{"formula": "NbPt₁₂Ga₃", "sg": "P4/mmm", "xc": "r²SCAN", "N_4d(EF) of Nb in states/(eV·Nb atom)": 0.18, "N_5d(EF) of Pt in states/(eV·Pt atom)": 0.58, "N_4s(EF) of Ga in states/(eV·Ga atom)": 0.036, "N_4p(EF) of Ga in states/(eV·Ga atom)": 0.083}
{"formula": "Sr2Ir2Si2B", "sg": "C2/m", "xc": "r²SCAN", "N_4d(EF) of Sr in states/(eV·Sr atom)": 0.29, "N_5d(EF) of Ir in states/(eV·Ir atom)": 0.28, "N_3p(EF) of Si in states/(eV·Si atom)": 0.30, "N_2p(EF) of B in states/(eV·B atom)": 0.16}
{"formula": "Ba₂AuIn₃", "sg": "Cm", "xc": "r²SCAN", "N_5d(EF) of Ba in states/(eV·Ba atom)": 0.70, "N_5d(EF) of Au in states/(eV·Au atom)": 0.081, "N_5s(EF) of In in states/(eV·In atom)": 0.043, "N_5p(EF) of In in states/(eV·In atom)": 0.63}
{"formula": "VCoRuIr", "sg": "Pmmm", "xc": "r²SCAN", "N_3d(EF) of V in states/(eV·V atom)": 0.57, "N_3d(EF) of Co in states/(eV·Co atom)": 1.06, "N_4d(EF) of Ru in states/(eV·Ru atom)": 1.01, "N_5d(EF) of Ir in states/(eV·Ir atom)": 0.59}
{"formula": "Sc2HfCu3", "sg": "Cmmm", "xc": "r²SCAN", "N_3d(EF) of Sc in states/(eV·Sc atom)": 0.80, "N_5d(EF) of Hf in states/(eV·Hf atom)": 1.37, "N_3d(EF) of Cu in states/(eV·Cu atom)": 0.14}
{"formula": "Y₂RhSb", "sg": "P2₁/m", "xc": "r²SCAN", "N_4d(EF) of Y in states/(eV·Y atom)": 0.15, "N_4d(EF) of Rh in states/(eV·Rh atom)": 0.16, "N_5s(EF) of Sb in states/(eV·Sb atom)": 0.007, "N_5p(EF) of Sb in states/(eV·Sb atom)": 0.24}
{"formula": "ordered IrGa₀.₂Al₀.₈", "sg": "P4/mmm", "xc": "r²SCAN", "N_5d(EF) of Ir in states/(eV·Ir atom)": 0.31, "N_4s(EF) of Ga in states/(eV·Ga atom)": 0.019, "N_4p(EF) of Ga in states/(eV·Ga atom)": 0.076, "N_3p(EF) of Al in states/(eV·Al atom)": 0.064}
{"formula": "Fe2Ni3Rh3", "sg": "Pmmm", "xc": "r²SCAN", "N_3d(EF) of Fe in states/(eV·Fe atom)": 0.30, "N_3d(EF) of Ni in states/(eV·Ni atom)": 0.56, "N_4d(EF) of Rh in states/(eV·Rh atom)": 0.70}
{"formula": "Y₂Sc₃Ga₄", "sg": "P2₁/c", "xc": "r²SCAN", "N_4d(EF) of Y in states/(eV·Y atom)": 0.63, "N_3d(EF) of Sc in states/(eV·Sc atom)": 0.61, "N_4s(EF) of Ga in states/(eV·Ga atom)": 0.009, "N_4p(EF) of Ga in states/(eV·Ga atom)": 0.37}
{"formula": "TiVS2", "sg": "Pmma", "xc": "r²SCAN", "N_3d(EF) of Ti in states/(eV·Ti atom)": 1.01, "N_3d(EF) of V in states/(eV·V atom)": 0.24, "N_3p(EF) of S in states/(eV·S atom)": 0.057}
{"formula": "TaW3Mo8", "sg": "Cmmm", "xc": "r²SCAN", "N_5d(EF) of Ta in states/(eV·Ta atom)": 0.37, "N_5d(EF) of W in states/(eV·W atom)": 0.35, "N_4d(EF) of Mo in states/(eV·Mo atom)": 0.41}
{"formula": "YZn2In2", "sg": "I4/mmm", "xc": "r²SCAN", "N_4d(EF) of Y in states/(eV·Y atom)": 0.48, "N_3d(EF) of Zn in states/(eV·Zn atom)": 0.006, "N_5s(EF) of In in states/(eV·In atom)": 0.023, "N_5p(EF) of In in states/(eV·In atom)": 0.15}
{"formula": "MgPt2Sn2", "sg": "C2/m", "xc": "r²SCAN", "N_5d(EF) of Pt in states/(eV·Pt atom)": 0.17, "N_5s(EF) of Sn in states/(eV·Sn atom)": 0.070, "N_5p(EF) of Sn in states/(eV·Sn atom)": 0.24}
{"formula": "Sc₃PdAl₃Ge₂", "sg": "P6̄2m", "xc": "r²SCAN", "N_3d(EF) of Sc in states/(eV·Sc atom)": 0.72, "N_4d(EF) of Pd in states/(eV·Pd atom)": 0.25, "N_3p(EF) of Al in states/(eV·Al atom)": 0.25, "N_4s(EF) of Ge in states/(eV·Ge atom)": 0.029, "N_4p(EF) of Ge in states/(eV·Ge atom)": 0.15}
{"formula": "Pr₂Ni₅B₄", "sg": "C2/m", "xc": "r²SCAN", "N_5d(EF) of Pr in states/(eV·Pr atom)": 0.49, "N_3d(EF) of Ni in states/(eV·Ni atom)": 0.52, "N_2p(EF) of B in states/(eV·B atom)": 0.24}
{"formula": "WNiRh2", "sg": "Pmmn", "xc": "r²SCAN", "N_5d(EF) of W in states/(eV·W atom)": 0.51, "N_3d(EF) of Ni in states/(eV·Ni atom)": 0.87, "N_4d(EF) of Rh in states/(eV·Rh atom)": 0.55}
{"formula": "Mg₆AgGa₃", "sg": "P2₁/m", "xc": "r²SCAN", "N_4d(EF) of Ag in states/(eV·Ag atom)": 0.034, "N_4s(EF) of Ga in states/(eV·Ga atom)": 0.10, "N_4p(EF) of Ga in states/(eV·Ga atom)": 0.44}
{"formula": "Mg2Ti7O15", "sg": "P21/m", "xc": "r2SCAN+U", "N_3d(EF) of Ti in states/(eV·Ti atom)": 0.22, "N_2p(EF) of O in states/(eV·O atom)": 0.009}
{"formula": "Ta₆Nb₂Au", "sg": "C2/m", "xc": "r²SCAN", "N_5d(EF) of Ta in states/(eV·Ta atom)": 0.73, "N_4d(EF) of Nb in states/(eV·Nb atom)": 0.68, "N_5d(EF) of Au in states/(eV·Au atom)": 0.19}
{"formula": "NiRhPt", "sg": "Cmcm", "xc": "r²SCAN", "N_3d(EF) of Ni in states/(eV·Ni atom)": 1.21, "N_4d(EF) of Rh in states/(eV·Rh atom)": 1.09, "N_5d(EF) of Pt in states/(eV·Pt atom)": 0.67}
{"formula": "ScOsB₂", "sg": "Pnma", "xc": "r²SCAN", "N_3d(EF) of Sc in states/(eV·Sc atom)": 0.25, "N_5d(EF) of Os in states/(eV·Os atom)": 0.64, "N_2p(EF) of B in states/(eV·B atom)": 0.14}
{"formula": "WPd12Ga3", "sg": "P4/mmm", "xc": "r²SCAN", "N_5d(EF) of W in states/(eV·W atom)": 0.86, "N_4d(EF) of Pd in states/(eV·Pd atom)": 0.44, "N_4s(EF) of Ga in states/(eV·Ga atom)": 0.13, "N_4p(EF) of Ga in states/(eV·Ga atom)": 0.16}
{"formula": "Hf₂Co₅B₄", "sg": "Fmmm", "xc": "r²SCAN", "N_5d(EF) of Hf in states/(eV·Hf atom)": 0.60, "N_3d(EF) of Co in states/(eV·Co atom)": 0.55, "N_2p(EF) of B in states/(eV·B atom)": 0.16}
{"formula": "MnPd5Cu6", "sg": "Immm", "xc": "r²SCAN", "N_3d(EF) of Mn in states/(eV·Mn atom)": 0.14, "N_4d(EF) of Pd in states/(eV·Pd atom)": 0.21, "N_3d(EF) of Cu in states/(eV·Cu atom)": 0.12}